First-principles data

Q: What does HSE06 give for a silicon interstitial in AlInP2 (P-4m2) (using elemental reference phases for the atomic chemical potentials) (remark: a lower state may be missing; the guest may have taken a host atom's site; not checked against measurements)?
A: The formation energy with Fermi level at valence band top (charge +4) is 1.05 eV.

Q: What does r2SCAN give for He migration by the interstitial mechanism in RhSi (Pnma) (on the way He takes a site of Si and pushes that atom out, at the highest saddle for diffusion along [010], He next to 4 Si and 5 Rh, host Si displaced off the lattice sites)?
A: The Bader charge of He is -0.12 e and the Bader volume of He is 4.1 Å³.

Task: estimate the PBE0-D3(BJ)/SMD//B3LYP-D4 result for the aqueous-phase reaction between HOCl and GeH(SiH3)3 forming HCl and GeH(SiH3)2(OSiH3) (1 molar in pure water, molecules treated as undissociated, explicit solvent omitted) (remark: checked against only a few measurements).
Answer: Gibbs energy of reaction at 25 °C -306.0 kJ/mol

Q: What does LAK on r2SCAN geometries give for a Ga atom (bonded to 5 O; 3.93 Å from the defect) at an O vacancy holding one H (charge +1; as H on metal; the missing O was bonded to 1 In and 2 Ga; nearest metals Ga at 1.7 Å, In at 2.2 Å, Ga at 2.8 Å, Ga at 3.0 Å and Ga at 3.3 Å) in amorphous indium gallium oxide with an atomic In:Ga ratio of 1:5 (remark: such values missed their lab check; a learned potential made the glass; includes a lasting rearrangement of the glass)?
A: The quadrupole coupling C_Q of ⁷¹Ga is 17.1 MHz.

Q: What does harmonic transition-state theory on optB88-vdW//rev-vdW-DF2 give for the ZrCl2* → ZrCl* + Cl* step on Al-terminated D0₂₃-ZrAl3(110) (remark: the same calculation in rev-vdW-DF2 missed its lab check on barriers)?
A: The log10 of the forward rate constant in s⁻¹ (200 °C) is 5.2, the log10 of the forward rate constant in s⁻¹ (300 °C) is 6.5, the log10 of the forward rate constant in s⁻¹ (400 °C) is 7.4 and the log10 of the backward rate constant in s⁻¹ (300 °C, per site at unit coverages) is 7.6.

Task: estimate the LAK on r2SCAN+rVV10 geometries result for 2H-MoSe2 (P63/mmc) with a substitutional P_Se density of 5.0×10²⁰ cm⁻³ (1.56% of the Se sublattice) (non-SOC calculation, bulk layered phase, ordered array of charge-neutral dopants, undoped lattice constants from r2SCAN+rVV10) (remark: not checked against measurements).
Answer: magnetic moment per dopant 0.26 μB, magnetic moment on P 0.03 μB and magnetic moment on P's neighbors 0.09 μB

Q: What does G0W0@ωB97X-D3(BJ)//ωB97X-D3(BJ) give for gaseous Zn(dmae) (name: (2-dimethylaminoethoxo)zinc) (remark: not checked against measurements)?
A: The binding energy of occupied level 25 (counted from the highest, with levels of like energy grouped) is 28.7 eV and the binding energy of occupied level 26 (counted from the highest, with levels of like energy grouped) is 29.6 eV.

Task: estimate the ωB97X-D3(BJ) result for the gas-phase abstraction pathway from Sn(CH3)4 + O to Sn(CH2)(CH3)3 + OH.
Answer: reaction entropy at 298 K and 1 bar 56.9 J/(mol K) and zero-point contribution to the reaction enthalpy -14.3 kJ/mol

Task: estimate the HSE06 result for Ag on Zn's site next to Al on Zn's site in wurtzite ZnO (P63mc) (charge +1, spin 1/2, about C1 symmetry, nucleus: Zn with 4 O at 1.95 to 2.03 Å, 3.35 Å from the atom with the most spin).
Answer: quadrupole coupling eQVzz/h of ⁶⁷Zn 8.24 MHz, field-gradient asymmetry η 0.51, net spin on the atom (in its Voronoi cell) 0.004 electrons, net s spin on the atom (in its PAW sphere) -0.002 electrons, net p spin on the atom (in its PAW sphere) -0.001 electrons and net d spin on the atom (in its PAW sphere) 0.007 electrons

Q: What does rev-vdW-DF2 give for the band of the bend of OH bonded to Ga and Hf (the lower in wavenumber of 2 such; one mode per cell) at the reacting site after the step O-H* + HfCl4 → O-HfCl3* + HCl on amorphous InGaZnO4 surface model (OH coverage = 6.9 nm⁻²) (1.2 nm² surface cell) (remark: not checked against measurements; one small patch, and a learned potential made the glass; the product may have lower forms)?
A: The infrared intensity (per cell, field normal to the surface) is 4.5 km/mol.

Q: What does TASK on r2SCAN geometries give for GaSb (F-43m) at a substitutional Hg doping level of 5.5×10²⁰ cm⁻³ (Ga-site dopant fraction x = 3.12%) (periodic doping, neutral charge state, lattice vectors held at pristine r2SCAN+rVV10 values, SOC off) (remark: not checked against measurements)?
A: The shift of the valence band edge on doping (aligned at the host's cores) is 0.133 eV, the spectral weight kept by the valence band edge is 93 %, the share of the valence band edge on Hg is 2.7 %, the shift of the conduction band edge on doping (aligned at the host's cores) is 0.056 eV, the spectral weight kept by the conduction band edge is 98 % and the share of the conduction band edge on Hg is 0.4 %.

Task: estimate the r2SCAN molecular dynamics result for a struck O lattice atom in disilicon dinitride oxide (sinoite structure, axes c < b < a, PKA bonded to 2 Si, 200-atom supercell, 0 K, recoil about 3° off [010] and 74° from the nearest bond direction, impact parameter 1.6 Å to the Si atom 0.4 Å ahead, single trajectory at 18.8 eV PKA energy).
Answer: time of the highest potential energy 38.1 fs, distance of the struck atom from its site (at the highest potential energy) 3.58 Å, closest N-N approach in the cell 2.55 Å, closest N-O approach in the cell 2.05 Å, closest N-Si approach in the cell 1.61 Å and closest O-O approach in the cell 1.29 Å

Task: estimate the rev-vdW-DF2 result for the band of the antisymmetric Si-H stretch of SiH2 bonded to Cl and O (one mode per cell) at the reacting site after the step O-SiMe3* + SiH2Cl2 → O-SiH2Cl* + SiMe3Cl (earlier: SiMe3(NMe2) binds at O-H and loses NMe2 as HNMe2) on SiO2(101) (α-cristobalite, 4.9 single silanols/nm²) (1.6 nm² surface cell) (remark: not checked against measurements; the product may have lower forms).
Answer: infrared intensity (per cell, field normal to the surface) 0.2 km/mol

Task: estimate the HSE06 result for a carbon–carbon defect pair (C_N–C_B) in h-boron nitride (at the measured lattice, charge +1, spin 1/2, about C2v symmetry, nucleus: N with 3 B at 1.43 to 1.46 Å, 4.28 Å from the atom with the most spin).
Answer: principal ¹⁴N hyperfine value (smallest in size) -0.10 MHz, principal ¹⁴N hyperfine value (middle in size) -0.27 MHz, principal ¹⁴N hyperfine value (largest in size) 3.95 MHz and core-polarization part of the isotropic ¹⁴N hyperfine coupling -1.44 MHz

Task: estimate the HSE06 on r2SCAN geometries result for an O atom (bonded to 1 In and 2 Ga; 2.68 Å from the defect) at an O vacancy (charge 0; the missing O was bonded to 1 In and 2 Ga; nearest metals Ga at 1.8 Å, In at 1.8 Å, Ga at 2.6 Å, Ga at 3.3 Å and Ga at 3.3 Å) in amorphous 1:4:1 indium-gallium-zinc oxide (remark: such values missed their lab check; a learned potential made the glass).
Answer: quadrupole coupling C_Q of ¹⁷O -4.60 MHz

Task: estimate the harmonic transition-state theory on RPBE//rev-vdW-DF2 result for loss of the cyclic CH2CH2CHCHCH2CHCHCH ligand from adsorbed Pt(cyclo-CH2CH2CHCHCH2CHCHCH) to the Pt(111) surface, leaving Pt* (remark: the saddle has no imaginary mode on a rigid slab; the barrier may be too low, as DFT didn't follow the whole path; the barrier may be far too high, as the path may not begin at the reactant's lowest pose; DFT didn't follow the whole path).
Answer: log10 of the forward rate constant in s⁻¹ (200 °C) -5.9, log10 of the forward rate constant in s⁻¹ (300 °C) -2.6, log10 of the forward rate constant in s⁻¹ (400 °C) -0.3 and log10 of the backward rate constant in s⁻¹ (300 °C, per site at unit coverages) 5.4